{"formula": "cubic Au5Sr", "sg": "F-43m", "xc": "r²SCAN", "Bader volume averaged over Sr sites [Å^3]": 16.8, "Bader volume averaged over Au sites [Å^3]": 21.2}
{"formula": "rhombohedral Rb8OBr3Cl3", "sg": "R-3m", "xc": "r2SCAN+rVV10", "Bader volume averaged over Rb sites [Å^3]": 29.1, "Bader volume averaged over O sites [Å^3]": 22.1, "Bader volume averaged over Br sites [Å^3]": 47.3, "Bader volume averaged over Cl sites [Å^3]": 39.9}
{"formula": "tetragonal InSr2BaO", "sg": "P4/mmm", "xc": "r2SCAN+rVV10", "Bader volume averaged over Ba sites [Å^3]": 29.1, "Bader volume averaged over Sr sites [Å^3]": 21.8, "Bader volume averaged over In sites [Å^3]": 57.3, "Bader volume averaged over O sites [Å^3]": 17.2}
{"formula": "orthorhombic Ga5Ag2Ba", "sg": "Immm", "xc": "r²SCAN", "Bader volume averaged over Ba sites [Å^3]": 26.4, "Bader volume averaged over Ag sites [Å^3]": 22.0, "Bader volume averaged over Ga sites [Å^3]": 19.6}
{"formula": "ZrTi2S", "sg": "Pnma", "xc": "r²SCAN", "Bader volume averaged over Zr sites [Å^3]": 17.6, "Bader volume averaged over Ti sites [Å^3]": 14.3, "Bader volume averaged over S sites [Å^3]": 19.4}
{"formula": "tetragonal Ir2LaP2", "sg": "I4/mmm", "xc": "r²SCAN", "Bader volume averaged over La sites [Å^3]": 19.6, "Bader volume averaged over Ir sites [Å^3]": 19.5, "Bader volume averaged over P sites [Å^3]": 14.9}
{"formula": "rhombohedral UBr2F", "sg": "R3m", "xc": "r2SCAN+rVV10", "Bader volume averaged over U sites [Å^3]": 20.2, "Bader volume averaged over Br sites [Å^3]": 36.4, "Bader volume averaged over F sites [Å^3]": 11.5}
{"formula": "orthorhombic Al2NiY2", "sg": "Immm", "xc": "r²SCAN", "Bader volume averaged over Y sites [Å^3]": 17.8, "Bader volume averaged over Ni sites [Å^3]": 28.2, "Bader volume averaged over Al sites [Å^3]": 20.3}
{"formula": "AuZn2Sn", "sg": "Cm", "xc": "r²SCAN", "Bader volume averaged over Au sites [Å^3]": 24.6, "Bader volume averaged over Zn sites [Å^3]": 15.3, "Bader volume averaged over Sn sites [Å^3]": 23.8}
{"formula": "Ag7Zn2Sn2", "sg": "Cm", "xc": "r²SCAN", "Bader volume averaged over Ag sites [Å^3]": 18.5, "Bader volume averaged over Zn sites [Å^3]": 14.3, "Bader volume averaged over Sn sites [Å^3]": 21.7}
{"formula": "tetragonal ZnZrHf2", "sg": "P4mm", "xc": "r²SCAN", "Bader volume averaged over Hf sites [Å^3]": 20.8, "Bader volume averaged over Zr sites [Å^3]": 19.8, "Bader volume averaged over Zn sites [Å^3]": 20.6}
{"formula": "CuSnTeO6", "sg": "C2/c", "xc": "r2SCAN+U", "Bader volume averaged over Cu sites [Å^3]": 10.2, "Bader volume averaged over Sn sites [Å^3]": 10.0, "Bader volume averaged over Te sites [Å^3]": 8.5, "Bader volume averaged over O sites [Å^3]": 12.9}